Calculated properties

With AMSET without the carriers' screening of phonons (r2SCAN's bands fitted to HSE06's, with spin-orbit coupling), we obtain for rock-salt RbBr [Fm-3m] a fraction of electron scattering due to polar phonons in the pure crystal at 900 K of 98 %, a ratio of the maximum n-type power factor along the best axis to the worst-axis power factor at the same carrier concentration (AMSET, 900 K) of 1.0, an AMSET power factor at 900 K and optimal electron doping along the most favourable axis of 1.4 μW/(cm K²), a σ (AMSET, n_e = 10¹⁹ cm⁻³, T = 900 K) of 7 S/cm and an AMSET carrier mobility at an n-type doping level of 10¹⁹ cm⁻³ and T = 900 K of 4 cm² V⁻¹ s⁻¹.